We ran r2SCAN+rVV10 on HfCu2I6 [P-1] and found that its ΔH_f is -0.62 eV atom⁻¹. We ran DFT-HSE06 on Mg31Zn8RuO40 [Cmmm] and found that its calculated band-gap energy is 2.63 eV. When Ga2Te5 [I4/m] is calculated with the study of doping limits (r2SCAN+rVV10, against HSE06's band edges), the p-type doping limit relative to the valence band maximum is 0.11 eV and the n-type Fermi-level limit below E_C is 0.29 eV. We ran DFT-r2SCAN on ScNi2P2 [I4/mmm] (substrate: Fe(001)) and found that its strain ε at the optimal simple lattice match with Fe(001) is 8.4 %, its in-plane strain for the best match to the Fe(001) substrate without symmetry breaking is 8.4 %, its ε_misfit for the best simple lattice match to Fe(001) without symmetry breaking is 8.4 % and its minimum matching area on Fe(001) within 2% lattice mismatch is 140 Å². We ran DFT-HSE06 on Ga2BeO4 [Fd-3m] and found that its calculated band-gap energy is 5.92 eV. We ran DFT-r2SCAN on HgAu7 [I4/mmm] and found that its calculated density is 18.25 g/cm3, its energy relative to competing phases is 24 meV atom⁻¹, its cohesive energy per atom is 3.04 eV atom⁻¹ and its total DOS at the Fermi energy is 0.29 per eV per atom. When ordered Ta2.5Nb0.5Ir2PtAl2Sb [C2] is calculated with DFT-HSE06, the calculated band-gap energy is 0.70 eV. When Sn2CsGe3 [C2/m] is calculated with DFT-r2SCAN, the ΔH_f is -0.05 eV atom⁻¹. We ran DFT-HSE06 on LiCuAl2S4 [Pc] and found that its calculated band-gap energy is 3.97 eV. When a neutral Ga vacancy defect in Ga2RhHf6 [P-62m] (μ_Ga at the Ga-rich limit) is calculated with DFT-r2SCAN, the formation energy is 3.57 eV. We ran r2SCAN+rVV10 on SnGdI8O23Cl [P1] and found that its incompressibility is 34 GPa. We ran DFT-r2SCAN on In9Ni4Nd11 [Cmmm] and found that its cell volume per atom is 25.7 Å³ per atom. When Ga3PtTe [R-3m] is calculated with r2SCAN+D4, the calculated density is 8.01 g/cm3, the energy relative to competing phases is 39 meV atom⁻¹ and the total DOS at the Fermi energy is 0.16 per eV per atom. When TaO5As [Pca21] is calculated with DFT-r2SCAN, the cell volume per atom is 15.1 Å³ per atom. When AmZnCsS3 [Cmcm] is calculated with DFT-HSE06, the calculated band-gap energy is 1.55 eV. We ran r2SCAN+rVV10 on the (100) surface of GaB4As5 [I-4m2] and found that its γ_surf is 1.32 J/m^2. When MoBi3O6Cl3 [P21/m] is calculated with DFT-HSE06, the calculated smallest valence-to-conduction band separation at the same k-point is 3.35 eV and the calculated band gap with SOC is 1.94 eV. We ran DFT-HSE06 on SrBe2P2 [I4/mmm] and found that its total magnetic moment per atom is 0.00 Bohr magnetons per atom. We ran r2SCAN+rVV10 on K3TlNbO3F3 [Aem2] and found that its total magnetic moment per atom is 0.00 Bohr magnetons per atom. We ran DFT-r2SCAN on V12PtMg5O36 [C2/m] and found that its ΔH_f is -2.54 eV atom⁻¹. When Ag2GeSeS2 [Cmc21] is calculated with r2SCAN+rVV10, the calculated density is 5.16 g/cm3, the energy relative to competing phases is 17 meV atom⁻¹ and the cohesive energy per atom is 3.45 eV atom⁻¹. When NaGe2SiP3 [Pmc21] is calculated with DFT-r2SCAN, the total magnetic moment per atom is 0.00 Bohr magnetons per atom. We ran r2SCAN+rVV10 on BaIr4Al4 [P4/nmm] and found that its incompressibility is 76 GPa. We ran DFT-r2SCAN on PrN2 [C2/c] and found that its incompressibility is 109 GPa. We ran DFT-r2SCAN on ordered Sc0.25In0.25Ga0.5N [Pc] and found that its incompressibility is 167 GPa. When UO6S [P-1] is calculated with DFT-HSE06, the calculated smallest valence-to-conduction band separation at the same k-point is 4.24 eV. We ran DFT-r2SCAN on AgBe6Au11O24 [C2/m] and found that its optical dielectric constant calculated with r2SCAN is 6.35. When a neutral N vacancy defect in ThBe4N4 [P4/nbm] is calculated with DFT-r2SCAN, the total magnetic moment difference (cell with one vacancy minus perfect cell) is 1 μB. When Al2Ir4Ta3Sb3 [P-43m] is calculated with r2SCAN+rVV10, the total magnetic moment per atom is 0.00 Bohr magnetons per atom. We ran DFT-r2SCAN on Pt2SbTe3 [P-3m1] and found that its total magnetic moment per atom is 0.00 Bohr magnetons per atom. When Ba3NTe [Cmcm] is calculated with DFT-r2SCAN, the cell volume per atom is 36.2 Å³ per atom. We ran DFT-PBEsol on Y3LaN4 [P4/nmm] and found that its cell volume per atom is 15.3 Å³ per atom.